DFT results

Calculations on a neutral S-on-B antisite in CuBSSe (I212121) (periodic cell with 32 atoms) with r²SCAN yield an avg. 1NN radial relaxation around the defect (+ outward, − inward) of 0.298 Å and a largest displacement magnitude among host-lattice atoms of 0.634 Å.
With PBEsol+DMFT, we obtain for the neutral Ga self-interstitial in Sr2MnGaO5 (Ima2) (periodic cell with 36 atoms) a long-time d-shell moment in the paramagnet (maximum over sites) of 4.595 μB and a maximum short-time (τ = 0) d-shell moment of 4.640 μB.
Calculations on substitutional Ca on the Yb site in MgYbGa4 (P-6m2) (site fraction 1/6) with PBEsol yield a ΔE_sub of 0.33 eV.
With HSE06, we obtain for Ba2Al (10-10) (P-62m) (15.2 Å thick) a D(E) averaged from about 0.2 eV below to about 0.2 eV above EF of 0.972 states/eV per atom.
With PET-OMAD-S (machine-learned potential), we obtain for CdHg2SSe2 (100) (Cmc21) (12.8 Å thick) a surface formation energy of 0.16 J/m2.
With PBEsol, we obtain for MgYZn2In (F222) a D(E) averaged from about 0.4 eV below to about 0.4 eV above EF of 0.468 states/eV per atom.
With r²SCAN, we obtain for Ru substituting for Co (next to 4 B, 2 Co and 9 Ni) in FeCo4Ni3B4 (Amm2) (1 in 12) a D(E) averaged from about 0.4 eV below to about 0.4 eV above EF of 0.647 states/eV per atom, a spin polarization near EF of -48.10 %, a cell spin magnetic moment of 24.72 μB and a highest spin magnetic moment among all atomic sites of 2.719 μB.
Calculations on PbSb2O6-type CaSb2O6 with mTASK yield an electron effective mass m* of 0.53 m0.
Calculations on BaSr5TiO8 (P1) (small pair separation) with HSE06 yield a d_min(Ba–Ba) of 3.610 Å.
With PET-MAD-S 1.6 (machine-learned potential), we obtain for the (110) surface of RbNa2Bi (Fm-3m) (16.9 Å film) a surface formation energy of 0.31 J/m2.
Calculations on PoGa2Se4 (I4/m) with PBEsol yield a lowest optical-branch frequency at the BZ center (negative for an imaginary mode) of 79.29 cm^-1, a mean clamped-ion dielectric constant of 10.49 and an orientationally averaged refractive index in the long-wavelength limit of 3.240.
Calculations on TiWNi2Si2 (010) (P21/m) (3.6 Å thick) with HISS yield a work function Φ of 4.61 eV.
With r²SCAN, we obtain for Li2CaAg2As2 (10-11) (R-3m) (11.2 Å thick) an average distance from each atom to its closest neighbor of 2.618 Å, a vertical distance between the film's topmost and bottommost nuclei of 10.37 Å and a minimum nearest-neighbour distance of 2.484 Å.
Calculations on ScPt2Si2 (100) (P4/nmm) (11.6 Å thick) with PBEsol yield a work function Φ of 4.47 eV.
With HSE06, we obtain for substitutional Ti on the Hf site in HfNb2P (Cmcm) (site fraction 1/6) a D(E) averaged from about 0.4 eV below to about 0.4 eV above EF of 0.348 states/eV per atom.
Calculations on Ag substituting for Ti in Ti2In5 (P4/mbm) (1 in 8) with HSE06 (remark: doubtful: it includes the strain energy of another functional's geometry) yield a ΔE_sub of 1.30 eV.
Calculations on Co3Pd3HfGe4 (Pm) with r²SCAN yield a calculated band gap of 0.00 eV.
Calculations on substitutional N on the C site (next to 3 Hf and 3 Zr) in Hf2Zr2C3 (P-1) (site fraction 1/12) with r²SCAN yield a D(E) averaged from about 0.4 eV below to about 0.4 eV above EF of 0.324 states/eV per atom.
Calculations on ordered Mg0.5Cd0.5Se0.5Te0.5 (11-20) (R3m) (4.4 Å thick) with r²SCAN+D3(BJ)-ATM (remark: doubtful: it includes the strain energy of another functional's geometry) yield a surface formation energy of 0.38 J/m2.
Calculations on ZrNb2VN4 (Pmm2) with PBEsol yield a D(E) averaged from about 0.4 eV below to about 0.4 eV above EF of 0.408 states/eV per atom, a modulus of rigidity (Hill average) of 177.5 GPa, a VRH Young's modulus of 447.6 GPa and a νH of 0.261.
Calculations on La6CN2O3 (C2/m) with r²SCAN yield a unit cell dimension a of 16.20 Å, a b of 3.735 Å and a lattice constant c of 7.431 Å.
With r²SCAN+SOC, we obtain for V5Ir (Cmmm) a formation enthalpy of -0.36 eV atom⁻¹.
With r²SCAN, we obtain for a neutral Al-on-Mg antisite in Mg3Y3Zn2Al (P31m) (27-atom cell) a D(E) averaged from about 0.4 eV below to about 0.4 eV above EF of 0.551 states/eV per atom.
With HSE06, we obtain for substitutional S on the Se site in Hf4SnC2Se (P-6m2) (site fraction 1/4) a ΔE_sub of -0.59 eV.